First-principles data

According to LAK on r2SCAN geometries, an In atom (bonded to 5 O at 2.05 to 2.32 Å) in amorphous In-Zn oxide (In:Zn = 1:3) (defect-free, quenched sample 7) (remark: such values missed their lab check, which had only other elements; a learned potential made the glass) has a nuclear quadrupole interaction constant C_Q(¹¹⁵In) of -195 MHz.

According to r2SCAN with semicore states, an In atom (bonded to 5 O at 2.03 to 2.64 Å) in amorphous In-Zn-O with In:Zn = 2:1 (defect-free quenched configuration #6) (remark: such values missed their lab check, which had only other elements; a learned potential made the glass) has a nuclear quadrupole interaction constant C_Q(¹¹⁵In) of -151 MHz.

According to r2SCAN meta-GGA, an In atom (bonded to 5 O and 1 H; to 5 O without the defect; 2.25 Å from the defect) at an O vacancy with one H 2.9 Å away (charge -1; as H on metal; the missing O was bonded to 2 In, 1 Ga and 1 Zn; the metals nearest to the vacant site are Ga at 1.4 Å, In at 2.0 Å, In at 2.2 Å, Zn at 2.4 Å and Ga at 3.2 Å) in amorphous In-Ga-Zn oxide (In:Ga:Zn = 3:1:1) (remark: such values missed their lab check, which had only other elements; a learned potential made the glass; the structure isn't a minimum in HSE06; it may ionize in a larger cell; metals trap two of the electrons, and in HSE06 such forms are almost never as stable as charge +1; the sign means little, as η is near 1) has a nuclear quadrupole interaction constant C_Q(¹¹⁵In) of 245 MHz and an electric field gradient asymmetry parameter of 0.98.

According to LAK on r2SCAN geometries, an In atom (bonded to 5 O; 3.38 Å from the defect) at interstitial H (charge -1; as a hydroxyl; nearest metals In at 2.6 Å, In at 2.6 Å, In at 2.8 Å, In at 2.9 Å and Zn at 2.9 Å) in In-Ga-Zn oxide (amorphous, 10:1:1 metal atomic ratio) (remark: such values missed their lab check, which had only other elements; a learned potential made the glass; metals trap two of the electrons, and in HSE06 such forms are almost never as stable as charge +1; includes a lasting rearrangement of the glass) has a nuclear quadrupole interaction constant C_Q(¹¹⁵In) of -137 MHz.

At the r2SCAN meta-GGA level, an In atom (bonded to 5 O; 3.82 Å from the defect) at interstitial H (charge +1; as a hydroxyl; nearest metals In at 2.6 Å, In at 2.7 Å, In at 2.8 Å, In at 2.9 Å and In at 3.1 Å) in amorphous In-Zn-O with In:Zn = 5:1 (remark: such values missed their lab check, which had only other elements; a learned potential made the glass) shows a nuclear quadrupole interaction constant C_Q(¹¹⁵In) of -180 MHz and an electric field gradient asymmetry parameter of 0.21.

According to LAK on r2SCAN geometries, an In atom (bonded to 5 O; 3.35 Å from the defect) at interstitial H (charge -1; as H on metal; nearest metals Zn at 1.7 Å, Ga at 1.9 Å, Zn at 2.4 Å, Ga at 2.5 Å and In at 3.4 Å) in In-Ga-Zn oxide (amorphous, 1:2:1 metal atomic ratio) (remark: such values missed their lab check, which had only other elements; a learned potential made the glass; usually not the lowest form at this charge) has a nuclear quadrupole interaction constant C_Q(¹¹⁵In) of 211 MHz.

According to HSE06 on r2SCAN geometries, an In atom (bonded to 6 O; 2.78 Å from the defect) at interstitial H (charge -1; as a hydroxyl; nearest metals Ga at 2.3 Å, Zn at 2.4 Å, Zn at 2.7 Å, In at 2.8 Å and Ga at 2.8 Å) in In-Ga-Zn oxide (amorphous, 1:3:2 metal atomic ratio) (remark: such values missed their lab check, which had only other elements; a learned potential made the glass; metals trap two of the electrons, and in HSE06 such forms are almost never as stable as charge +1; includes a lasting rearrangement of the glass) has a nuclear quadrupole interaction constant C_Q(¹¹⁵In) of 224 MHz.

According to LAK on r2SCAN geometries, an In atom (bonded to 6 O at 2.12 to 2.37 Å) in amorphous In-Zn-O with In:Zn = 1:2 (defect-free quenched configuration #3) (remark: such values missed their lab check, which had only other elements; a learned potential made the glass) has a nuclear quadrupole interaction constant C_Q(¹¹⁵In) of 184 MHz.

According to HSE06 on r2SCAN geometries, an In atom (bonded to 5 O; 3.70 Å from the defect) at an O vacancy holding one H (charge -1; as H on metal; the missing O was bonded to 3 In; nearest metals In at 1.7 Å, In at 1.7 Å, In at 2.2 Å, Zn at 3.1 Å and Zn at 3.3 Å) in amorphous InGaZnO4 of low density (4.75 g/cm³) (remark: such values missed their lab check, which had only other elements; a learned potential made the glass; it may ionize in a larger cell; metals trap two of the electrons, and in HSE06 such forms are almost never as stable as charge +1) has a nuclear quadrupole interaction constant C_Q(¹¹⁵In) of 437 MHz.

At the LAK on r2SCAN geometries level, an In atom (bonded to 6 O at 2.02 to 2.43 Å) in amorphous In-Ga oxide (In:Ga = 1:2) (defect-free, quenched sample 3) (remark: such values missed their lab check, which had only other elements; a learned potential made the glass) shows a nuclear quadrupole interaction constant C_Q(¹¹⁵In) of -225 MHz.

At the r2SCAN meta-GGA level, an In atom (bonded to 6 O; to 5 O without the defect; 3.58 Å from the defect) at interstitial H (charge +1; as a hydroxyl; nearest metals Ga at 2.5 Å, In at 2.6 Å, In at 2.6 Å, In at 2.8 Å and Zn at 3.2 Å) in In-Ga-Zn oxide (amorphous, 2:3:1 metal atomic ratio) (remark: such values missed their lab check, which had only other elements; a learned potential made the glass; includes a lasting rearrangement of the glass) shows a nuclear quadrupole interaction constant C_Q(¹¹⁵In) of 246 MHz and an electric field gradient asymmetry parameter of 0.13.

According to LAK on r2SCAN geometries, an In atom (bonded to 5 O and 1 H; to 6 O without the defect; 2.16 Å from the defect) at an O vacancy holding two H (charge +2; as one H on metal and a hydroxyl; the missing O was bonded to 4 In; nearest metals In at 2.2 Å, In at 2.2 Å, In at 2.2 Å, In at 2.7 Å and In at 3.8 Å) in amorphous In-Ga-O with In:Ga = 3:1 (remark: such values missed their lab check, which had only other elements; a learned potential made the glass) has a nuclear quadrupole interaction constant C_Q(¹¹⁵In) of -178 MHz.